Relaxed structures from a DFT study of a neutral Pb atom on Si's site in clean Si(001)-2×1, with its top layer of As

They can include metastable forms and reference structures, such as a clean host or a free molecule. Learned potentials proposed many of the starting structures, and made any amorphous part.

A slab (As16H32PbSi207), relaxed in r2SCAN+rVV10 with the first 64 atoms held:
256
Lattice="15.3748 0 0 0 15.3748 0 0 0 32.5" pbc="T T F"
H 1.133 1.922 6
H 2.711 1.922 6
H 4.977 1.922 6
H 6.554 1.922 6
H 8.82 1.922 6
H 10.398 1.922 6
H 12.664 1.922 6
H 14.242 1.922 6
H 1.133 5.766 6
H 2.711 5.766 6
H 4.977 5.766 6
H 6.554 5.766 6
H 8.82 5.766 6
H 10.398 5.766 6
H 12.664 5.766 6
H 14.242 5.766 6
H 1.133 9.609 6
H 2.711 9.609 6
H 4.977 9.609 6
H 6.554 9.609 6
H 8.82 9.609 6
H 10.398 9.609 6
H 12.664 9.609 6
H 14.242 9.609 6
H 1.133 13.453 6
H 2.711 13.453 6
H 4.977 13.453 6
H 6.554 13.453 6
H 8.82 13.453 6
H 10.398 13.453 6
H 12.664 13.453 6
H 14.242 13.453 6
Si 0 1.922 6.968
Si 3.844 1.922 6.968
Si 7.687 1.922 6.968
Si 11.531 1.922 6.968
Si 0 5.766 6.968
Si 3.844 5.766 6.968
Si 7.687 5.766 6.968
Si 11.531 5.766 6.968
Si 0 9.609 6.968
Si 3.844 9.609 6.968
Si 7.687 9.609 6.968
Si 11.531 9.609 6.968
Si 0 13.453 6.968
Si 3.844 13.453 6.968
Si 7.687 13.453 6.968
Si 11.531 13.453 6.968
Si 0 0 8.327
Si 3.844 0 8.327
Si 7.687 0 8.327
Si 11.531 0 8.327
Si 0 3.844 8.327
Si 3.844 3.844 8.327
Si 7.687 3.844 8.327
Si 11.531 3.844 8.327
Si 0 7.687 8.327
Si 3.844 7.687 8.327
Si 7.687 7.687 8.327
Si 11.531 7.687 8.327
Si 0 11.531 8.327
Si 3.844 11.531 8.327
Si 7.687 11.531 8.327
Si 11.531 11.531 8.327
Si 1.922 0 9.68
Si 5.766 0 9.688
Si 9.609 0 9.68
Si 13.452 0 9.688
Si 1.922 3.844 9.68
Si 5.766 3.844 9.688
Si 9.609 3.844 9.68
Si 13.453 3.844 9.689
Si 1.922 7.688 9.68
Si 5.766 7.687 9.688
Si 9.609 7.687 9.68
Si 13.453 7.688 9.689
Si 1.922 11.531 9.68
Si 5.766 11.531 9.688
Si 9.609 11.531 9.68
Si 13.452 11.531 9.688
Si 1.923 1.922 11.036
Si 9.609 1.922 11.035
Si 1.923 5.766 11.035
Si 9.609 5.766 11.035
Si 1.923 9.609 11.036
Si 9.609 9.609 11.035
Si 1.924 13.453 11.034
Si 5.766 13.453 11.05
Si 9.608 13.453 11.034
Si 13.451 13.453 11.049
Si 5.766 1.922 11.05
Si 13.452 1.922 11.051
Si 5.766 5.766 11.05
Si 13.452 5.766 11.05
Si 5.766 9.609 11.05
Si 13.452 9.609 11.051
Si 0.009 1.922 12.402
Si 3.836 1.922 12.402
Si 7.696 1.922 12.403
Si 11.521 1.922 12.402
Si 0.009 5.765 12.399
Si 3.836 5.766 12.402
Si 7.696 5.765 12.402
Si 11.521 5.766 12.402
Si 0.009 9.609 12.402
Si 3.836 9.609 12.402
Si 7.696 9.609 12.402
Si 11.521 9.609 12.402
Si 0.009 13.453 12.395
Si 3.837 13.453 12.402
Si 7.696 13.453 12.401
Si 11.519 13.453 12.401
Si 3.833 0 13.761
Si 7.702 0 13.761
Si 11.514 0 13.761
Si 0.014 3.845 13.76
Si 3.831 3.844 13.761
Si 7.701 3.844 13.762
Si 11.515 3.844 13.761
Si 0.014 7.686 13.759
Si 3.831 7.687 13.761
Si 7.702 7.687 13.762
Si 11.515 7.687 13.761
Si 0.014 11.534 13.756
Si 3.833 11.531 13.761
Si 7.701 11.531 13.761
Si 11.514 11.531 13.761
Si 0.015 15.371 13.756
Si 5.769 0 15.094
Si 1.922 3.844 15.148
Si 5.766 3.845 15.093
Si 13.452 3.845 15.088
Si 1.922 7.687 15.147
Si 5.767 7.686 15.093
Si 13.452 7.686 15.089
Si 1.922 11.535 15.144
Si 5.768 11.531 15.094
Si 13.452 11.534 15.084
Si 1.922 15.371 15.144
Si 13.453 15.372 15.084
Si 9.607 0.001 15.152
Si 9.608 3.845 15.152
Si 9.608 7.686 15.152
Si 9.606 11.53 15.152
Si 5.768 1.923 16.441
Si 13.453 1.919 16.427
Si 5.767 5.766 16.442
Si 13.449 5.766 16.439
Si 5.768 9.608 16.441
Si 13.453 9.612 16.427
Si 5.77 13.453 16.442
Si 13.454 13.453 16.435
Si 1.917 1.918 16.511
Si 9.606 1.923 16.524
Si 1.922 5.766 16.521
Si 9.608 5.766 16.526
Si 1.917 9.613 16.512
Si 9.606 9.608 16.524
Si 1.931 13.453 16.521
Si 9.608 13.453 16.524
Si 3.88 1.912 17.827
Si 7.643 1.928 17.85
Si 11.579 1.919 17.829
Si 15.328 1.919 17.829
Si 3.888 5.766 17.841
Si 7.643 5.766 17.847
Si 11.573 5.766 17.844
Si 15.329 5.766 17.836
Si 3.88 9.619 17.827
Si 7.642 9.603 17.85
Si 11.579 9.612 17.829
Si 15.328 9.613 17.829
Si 3.896 13.453 17.846
Si 7.645 13.453 17.848
Si 11.575 13.453 17.837
Si 15.337 13.453 17.829
Si 3.916 0.003 19.204
Si 7.628 0.004 19.207
Si 11.599 0.002 19.192
Si 3.892 3.829 19.183
Si 11.594 3.834 19.194
Si 15.301 3.839 19.188
Si 7.622 3.851 19.217
Si 3.892 7.702 19.184
Si 7.621 7.68 19.217
Si 11.593 7.697 19.194
Si 15.301 7.692 19.188
Si 3.917 11.528 19.204
Si 7.627 11.527 19.206
Si 11.598 11.529 19.192
Si 15.319 11.534 19.188
Si 15.319 15.372 19.188
Si 1.926 -0.001 20.423
Si 9.618 0.008 20.427
Si 1.909 3.836 20.416
Si 9.617 3.836 20.437
Si 1.908 7.695 20.416
Si 9.617 7.695 20.438
Si 1.926 11.532 20.422
Si 9.617 11.523 20.427
Si 5.773 0.009 20.699
Si 5.739 3.82 20.676
Si 13.449 3.842 20.682
Si 5.738 7.71 20.677
Si 13.449 7.69 20.681
Si 5.774 11.522 20.699
Si 13.462 11.537 20.669
Si 13.462 15.369 20.668
Si 1.926 1.92 21.727
Si 1.848 5.765 21.705
Si 9.707 5.765 21.714
Si 1.926 9.612 21.727
Si 1.93 13.453 21.727
Si 9.623 13.453 21.718
Si 9.623 1.92 21.752
Si 9.623 9.611 21.753
Si 5.547 5.765 22.013
Si 5.786 1.925 22.132
Si 13.468 1.91 22.077
Si 13.445 5.766 22.094
Si 5.786 9.606 22.132
Si 13.468 9.622 22.078
Si 5.773 13.453 22.097
Si 13.463 13.453 22.083
Si 0.178 1.915 23.247
Si 3.551 5.765 23.249
Si 0.177 9.616 23.247
Si 0.181 13.454 23.249
Si 7.879 13.454 23.242
Si 11.369 13.452 23.244
Si 3.666 1.924 23.26
Si 7.901 1.886 23.31
Si 11.391 1.902 23.254
Si 0.14 5.766 23.255
Si 11.386 5.766 23.281
Si 3.666 9.609 23.26
Si 7.9 9.645 23.31
Si 11.391 9.629 23.254
Si 3.673 13.452 23.256
Pb 7.758 5.764 23.454
As 3.196 0 24.684
As 0.613 3.839 24.678
As 3.161 3.845 24.682
As 11.008 3.801 24.705
As 0.614 7.693 24.676
As 3.161 7.686 24.683
As 11.007 7.731 24.705
As 0.645 11.533 24.681
As 3.196 11.532 24.684
As 10.909 11.547 24.683
As 8.353 11.578 24.685
As 8.354 15.329 24.684
As 0.644 15.373 24.679
As 10.911 15.36 24.684
As 8.493 3.588 24.93
As 8.491 7.942 24.93

A slab (As16H32PbSi207), relaxed in r2SCAN+rVV10 with the first 64 atoms held:
256
Lattice="15.3748 0 0 0 15.3748 0 0 0 32.5" pbc="T T F"
H 1.133 1.922 6
H 2.711 1.922 6
H 4.977 1.922 6
H 6.554 1.922 6
H 8.82 1.922 6
H 10.398 1.922 6
H 12.664 1.922 6
H 14.242 1.922 6
H 1.133 5.766 6
H 2.711 5.766 6
H 4.977 5.766 6
H 6.554 5.766 6
H 8.82 5.766 6
H 10.398 5.766 6
H 12.664 5.766 6
H 14.242 5.766 6
H 1.133 9.609 6
H 2.711 9.609 6
H 4.977 9.609 6
H 6.554 9.609 6
H 8.82 9.609 6
H 10.398 9.609 6
H 12.664 9.609 6
H 14.242 9.609 6
H 1.133 13.453 6
H 2.711 13.453 6
H 4.977 13.453 6
H 6.554 13.453 6
H 8.82 13.453 6
H 10.398 13.453 6
H 12.664 13.453 6
H 14.242 13.453 6
Si 0 1.922 6.968
Si 3.844 1.922 6.968
Si 7.687 1.922 6.968
Si 11.531 1.922 6.968
Si 0 5.766 6.968
Si 3.844 5.766 6.968
Si 7.687 5.766 6.968
Si 11.531 5.766 6.968
Si 0 9.609 6.968
Si 3.844 9.609 6.968
Si 7.687 9.609 6.968
Si 11.531 9.609 6.968
Si 0 13.453 6.968
Si 3.844 13.453 6.968
Si 7.687 13.453 6.968
Si 11.531 13.453 6.968
Si 0 0 8.327
Si 3.844 0 8.327
Si 7.687 0 8.327
Si 11.531 0 8.327
Si 0 3.844 8.327
Si 3.844 3.844 8.327
Si 7.687 3.844 8.327
Si 11.531 3.844 8.327
Si 0 7.687 8.327
Si 3.844 7.687 8.327
Si 7.687 7.687 8.327
Si 11.531 7.687 8.327
Si 0 11.531 8.327
Si 3.844 11.531 8.327
Si 7.687 11.531 8.327
Si 11.531 11.531 8.327
Si 1.922 0 9.68
Si 5.766 0.001 9.688
Si 9.609 0 9.68
Si 13.453 0.002 9.687
Si 1.922 3.844 9.681
Si 5.766 3.844 9.688
Si 9.609 3.844 9.681
Si 13.453 3.844 9.689
Si 1.922 7.687 9.681
Si 5.766 7.687 9.688
Si 9.609 7.687 9.681
Si 13.453 7.687 9.689
Si 1.922 11.531 9.68
Si 5.766 11.53 9.688
Si 9.609 11.531 9.68
Si 13.453 11.529 9.687
Si 1.922 1.922 11.036
Si 9.609 1.922 11.036
Si 1.922 5.766 11.036
Si 9.609 5.766 11.036
Si 1.922 9.609 11.036
Si 9.609 9.609 11.036
Si 1.922 13.453 11.035
Si 5.766 13.453 11.048
Si 9.609 13.453 11.035
Si 13.453 13.453 11.044
Si 5.766 1.922 11.05
Si 13.453 1.923 11.051
Si 5.766 5.766 11.051
Si 13.453 5.766 11.051
Si 5.766 9.609 11.05
Si 13.453 9.608 11.051
Si 0.009 1.922 12.403
Si 3.835 1.922 12.402
Si 7.696 1.922 12.402
Si 11.522 1.922 12.403
Si 0.009 5.766 12.402
Si 3.835 5.766 12.403
Si 7.696 5.766 12.403
Si 11.522 5.766 12.402
Si 0.009 9.609 12.403
Si 3.835 9.609 12.402
Si 7.696 9.609 12.402
Si 11.522 9.609 12.403
Si 0.005 13.453 12.396
Si 3.836 13.453 12.4
Si 7.695 13.453 12.4
Si 11.526 13.453 12.396
Si 3.832 -0.001 13.76
Si 7.699 -0.001 13.76
Si 0.014 3.845 13.763
Si 3.831 3.844 13.762
Si 7.7 3.844 13.762
Si 11.517 3.845 13.763
Si 0.014 7.686 13.763
Si 3.831 7.687 13.762
Si 7.7 7.687 13.762
Si 11.517 7.686 13.763
Si 0.011 11.534 13.757
Si 3.832 11.532 13.76
Si 7.699 11.532 13.76
Si 11.52 11.534 13.757
Si 0.011 15.372 13.757
Si 11.52 15.372 13.757
Si 5.766 -0.001 15.094
Si 13.453 0.001 15.092
Si 5.766 3.843 15.094
Si 13.453 3.845 15.093
Si 5.766 7.688 15.094
Si 13.453 7.686 15.093
Si 1.92 11.538 15.141
Si 5.766 11.532 15.094
Si 9.612 11.538 15.141
Si 13.453 11.53 15.092
Si 1.92 15.368 15.141
Si 9.612 15.368 15.141
Si 1.923 3.844 15.151
Si 9.608 3.844 15.151
Si 1.923 7.687 15.151
Si 9.608 7.687 15.151
Si 5.766 1.921 16.442
Si 13.453 1.924 16.441
Si 5.766 5.766 16.442
Si 13.453 5.766 16.442
Si 5.766 9.61 16.442
Si 13.453 9.608 16.441
Si 5.766 13.453 16.445
Si 13.453 13.453 16.438
Si 1.916 1.912 16.508
Si 9.616 1.912 16.508
Si 1.927 5.766 16.526
Si 9.605 5.766 16.526
Si 1.916 9.619 16.508
Si 9.615 9.619 16.508
Si 1.927 13.453 16.521
Si 9.604 13.453 16.521
Si 3.873 1.909 17.827
Si 7.658 1.909 17.826
Si 11.572 1.922 17.837
Si 15.334 1.922 17.837
Si 3.893 5.765 17.849
Si 7.638 5.766 17.849
Si 11.572 5.765 17.84
Si 15.334 5.766 17.84
Si 3.873 9.622 17.826
Si 7.658 9.622 17.826
Si 11.572 9.609 17.837
Si 15.334 9.609 17.837
Si 3.889 13.453 17.85
Si 7.642 13.453 17.85
Si 11.571 13.453 17.833
Si 15.335 13.453 17.833
Si 3.909 0.002 19.21
Si 7.621 0.002 19.21
Si 3.89 3.823 19.185
Si 7.641 3.823 19.185
Si 11.587 3.844 19.199
Si 15.319 3.844 19.199
Si 3.89 7.708 19.185
Si 7.641 7.708 19.185
Si 11.587 7.687 19.199
Si 15.319 7.688 19.199
Si 3.91 11.529 19.21
Si 7.622 11.529 19.21
Si 11.59 11.533 19.193
Si 15.316 11.533 19.193
Si 11.59 15.373 19.193
Si 15.316 15.373 19.193
Si 1.921 0.002 20.432
Si 9.61 0.002 20.432
Si 1.922 3.847 20.447
Si 9.61 3.847 20.447
Si 1.921 7.684 20.447
Si 9.61 7.684 20.447
Si 1.921 11.529 20.432
Si 9.61 11.529 20.432
Si 5.766 3.702 20.611
Si 5.765 7.829 20.611
Si 13.453 3.838 20.672
Si 13.453 7.693 20.672
Si 5.766 11.544 20.709
Si 13.453 11.539 20.667
Si 5.766 15.361 20.709
Si 13.453 15.367 20.667
Si 1.914 1.922 21.743
Si 9.617 1.922 21.743
Si 1.914 9.609 21.743
Si 9.617 9.609 21.743
Si 1.921 13.453 21.733
Si 9.61 13.453 21.733
Si 1.879 5.766 21.765
Si 9.652 5.765 21.765
Si 5.766 1.893 22.128
Si 13.453 1.908 22.071
Si 13.453 5.766 22.068
Si 5.766 9.638 22.128
Si 13.453 9.623 22.071
Si 5.766 13.453 22.111
Si 13.453 13.453 22.085
Pb 5.766 5.765 22.236
Si 0.151 1.909 23.249
Si 11.38 1.909 23.249
Si 0.151 9.622 23.249
Si 11.38 9.621 23.249
Si 3.644 1.933 23.286
Si 7.887 1.933 23.286
Si 0.118 5.766 23.261
Si 11.413 5.765 23.261
Si 3.644 9.598 23.286
Si 7.887 9.598 23.286
Si 0.17 13.453 23.251
Si 3.662 13.453 23.264
Si 7.869 13.453 23.264
Si 11.361 13.453 23.251
Si 3.454 5.765 23.453
Si 8.077 5.766 23.453
As 0.516 3.826 24.695
As 11.015 3.826 24.695
As 0.516 7.706 24.696
As 11.015 7.705 24.695
As 0.627 11.535 24.682
As 3.181 11.535 24.693
As 8.351 11.535 24.693
As 10.905 11.535 24.683
As 0.626 15.371 24.683
As 3.18 15.371 24.693
As 8.35 15.371 24.694
As 10.904 15.371 24.682
As 3.059 3.797 24.788
As 8.472 3.797 24.787
As 3.059 7.734 24.787
As 8.472 7.734 24.788

A slab (As16H32PbSi207), relaxed in r2SCAN+rVV10 with the first 64 atoms held:
256
Lattice="15.3748 0 0 0 15.3748 0 0 0 32.5" pbc="T T F"
H 1.133 1.922 6
H 2.711 1.922 6
H 4.977 1.922 6
H 6.554 1.922 6
H 8.82 1.922 6
H 10.398 1.922 6
H 12.664 1.922 6
H 14.242 1.922 6
H 1.133 5.766 6
H 2.711 5.766 6
H 4.977 5.766 6
H 6.554 5.766 6
H 8.82 5.766 6
H 10.398 5.766 6
H 12.664 5.766 6
H 14.242 5.766 6
H 1.133 9.609 6
H 2.711 9.609 6
H 4.977 9.609 6
H 6.554 9.609 6
H 8.82 9.609 6
H 10.398 9.609 6
H 12.664 9.609 6
H 14.242 9.609 6
H 1.133 13.453 6
H 2.711 13.453 6
H 4.977 13.453 6
H 6.554 13.453 6
H 8.82 13.453 6
H 10.398 13.453 6
H 12.664 13.453 6
H 14.242 13.453 6
Si 0 1.922 6.968
Si 3.844 1.922 6.968
Si 7.687 1.922 6.968
Si 11.531 1.922 6.968
Si 0 5.766 6.968
Si 3.844 5.766 6.968
Si 7.687 5.766 6.968
Si 11.531 5.766 6.968
Si 0 9.609 6.968
Si 3.844 9.609 6.968
Si 7.687 9.609 6.968
Si 11.531 9.609 6.968
Si 0 13.453 6.968
Si 3.844 13.453 6.968
Si 7.687 13.453 6.968
Si 11.531 13.453 6.968
Si 0 0 8.327
Si 3.844 0 8.327
Si 7.687 0 8.327
Si 11.531 0 8.327
Si 0 3.844 8.327
Si 3.844 3.844 8.327
Si 7.687 3.844 8.327
Si 11.531 3.844 8.327
Si 0 7.687 8.327
Si 3.844 7.687 8.327
Si 7.687 7.687 8.327
Si 11.531 7.687 8.327
Si 0 11.531 8.327
Si 3.844 11.531 8.327
Si 7.687 11.531 8.327
Si 11.531 11.531 8.327
Si 1.922 0.003 9.678
Si 5.765 0 9.689
Si 9.609 0.001 9.68
Si 13.453 0 9.689
Si 1.922 3.844 9.68
Si 5.765 3.844 9.689
Si 9.609 3.844 9.681
Si 13.453 3.844 9.689
Si 1.922 7.687 9.68
Si 5.765 7.687 9.689
Si 9.609 7.687 9.681
Si 13.453 7.687 9.689
Si 1.922 11.528 9.678
Si 5.765 11.531 9.689
Si 9.609 11.53 9.68
Si 13.453 11.531 9.689
Si 1.922 1.923 11.036
Si 9.609 1.922 11.036
Si 1.922 5.766 11.034
Si 9.609 5.766 11.036
Si 1.922 9.608 11.036
Si 9.609 9.609 11.036
Si 1.922 13.453 11.024
Si 9.609 13.453 11.033
Si 5.765 1.922 11.052
Si 13.454 1.922 11.052
Si 5.765 5.766 11.052
Si 13.453 5.766 11.052
Si 5.765 9.609 11.052
Si 13.454 9.609 11.052
Si 5.765 13.453 11.05
Si 13.454 13.453 11.05
Si 0.01 1.923 12.404
Si 3.833 1.923 12.404
Si 7.696 1.922 12.403
Si 11.522 1.922 12.403
Si 0.011 5.766 12.402
Si 3.833 5.766 12.402
Si 7.697 5.766 12.403
Si 11.522 5.766 12.403
Si 0.01 9.608 12.404
Si 3.834 9.608 12.404
Si 7.696 9.609 12.403
Si 11.522 9.609 12.403
Si 0.016 13.453 12.393
Si 3.828 13.453 12.393
Si 7.697 13.453 12.399
Si 11.521 13.453 12.399
Si 0.016 3.846 13.764
Si 3.828 3.846 13.764
Si 7.701 3.844 13.763
Si 11.517 3.844 13.763
Si 0.016 7.685 13.764
Si 3.828 7.686 13.764
Si 7.701 7.687 13.763
Si 11.517 7.687 13.763
Si 0.021 11.536 13.755
Si 3.822 11.536 13.755
Si 7.702 11.533 13.76
Si 11.517 11.533 13.76
Si 0.021 15.37 13.755
Si 3.822 15.37 13.755
Si 7.702 15.373 13.76
Si 11.517 15.373 13.76
Si 5.765 3.845 15.092
Si 13.454 3.844 15.092
Si 5.764 7.687 15.092
Si 13.454 7.686 15.092
Si 5.758 11.541 15.079
Si 13.461 11.541 15.079
Si 5.758 15.365 15.079
Si 13.461 15.365 15.079
Si 1.922 0.001 15.155
Si 9.609 -0.001 15.15
Si 1.922 3.845 15.156
Si 9.609 3.842 15.152
Si 1.922 7.686 15.156
Si 9.609 7.689 15.152
Si 1.922 11.53 15.155
Si 9.609 11.533 15.151
Si 5.751 1.909 16.419
Si 13.468 1.908 16.419
Si 5.768 5.766 16.444
Si 13.45 5.765 16.444
Si 5.751 9.623 16.419
Si 13.468 9.623 16.419
Si 5.765 13.453 16.44
Si 13.454 13.453 16.44
Si 1.922 1.924 16.53
Si 9.609 1.92 16.523
Si 1.922 5.766 16.533
Si 9.609 5.766 16.523
Si 1.922 9.607 16.53
Si 9.609 9.611 16.523
Si 1.922 13.453 16.527
Si 9.609 13.453 16.526
Si 3.892 1.922 17.844
Si 7.621 1.903 17.814
Si 11.598 1.903 17.814
Si 15.327 1.923 17.844
Si 3.892 5.766 17.849
Si 7.648 5.766 17.846
Si 11.57 5.766 17.846
Si 15.326 5.765 17.849
Si 3.892 9.609 17.844
Si 7.621 9.628 17.814
Si 11.598 9.628 17.814
Si 15.327 9.609 17.844
Si 3.889 13.453 17.844
Si 7.642 13.453 17.844
Si 11.576 13.453 17.844
Si 15.329 13.453 17.843
Si 3.909 0.001 19.204
Si 7.623 0.001 19.203
Si 11.596 0.001 19.204
Si 15.309 0 19.203
Si 3.917 3.844 19.21
Si 7.596 3.815 19.171
Si 11.624 3.815 19.17
Si 15.303 3.844 19.21
Si 3.916 7.687 19.21
Si 7.595 7.716 19.17
Si 11.623 7.716 19.171
Si 15.302 7.687 19.21
Si 3.91 11.531 19.203
Si 7.623 11.53 19.204
Si 11.596 11.53 19.204
Si 15.31 11.531 19.204
Si 9.61 3.656 20.304
Si 9.608 7.875 20.304
Si 1.921 0 20.429
Si 1.923 3.84 20.426
Si 1.921 7.691 20.426
Si 1.923 11.531 20.429
Si 9.61 11.548 20.437
Si 9.609 15.358 20.436
Si 5.767 0 20.692
Si 13.452 0 20.692
Si 5.774 3.845 20.709
Si 13.444 3.845 20.709
Si 5.774 7.686 20.709
Si 13.444 7.686 20.709
Si 5.767 11.531 20.692
Si 13.452 11.531 20.692
Si 1.922 1.921 21.733
Si 1.922 5.766 21.722
Pb 9.61 5.765 21.726
Si 1.922 9.61 21.733
Si 1.922 13.453 21.733
Si 9.609 13.453 21.736
Si 9.609 1.878 21.76
Si 9.609 9.653 21.76
Si 5.767 1.918 22.109
Si 13.452 1.918 22.109
Si 5.753 5.765 22.139
Si 13.465 5.766 22.138
Si 5.767 9.613 22.109
Si 13.452 9.613 22.109
Si 5.766 13.453 22.101
Si 13.452 13.453 22.101
Si 0.178 1.923 23.261
Si 3.666 1.921 23.262
Si 7.856 1.925 23.286
Si 11.362 1.923 23.286
Si 0.195 5.765 23.255
Si 3.649 5.766 23.255
Si 0.178 9.61 23.262
Si 3.666 9.609 23.261
Si 7.856 9.608 23.287
Si 11.363 9.606 23.286
Si 0.177 13.452 23.26
Si 3.668 13.453 23.26
Si 7.864 13.453 23.262
Si 11.355 13.453 23.262
Si 7.734 5.765 23.474
Si 11.485 5.766 23.473
As 0.646 -0.001 24.688
As 3.198 -0.001 24.688
As 0.648 3.845 24.686
As 3.197 3.845 24.686
As 0.647 7.686 24.686
As 3.196 7.686 24.686
As 0.646 11.532 24.688
As 3.198 11.532 24.687
As 8.332 11.539 24.698
As 10.887 11.539 24.697
As 8.331 15.367 24.698
As 10.886 15.367 24.697
As 8.316 3.795 24.792
As 10.9 3.795 24.79
As 8.318 7.736 24.791
As 10.902 7.736 24.791
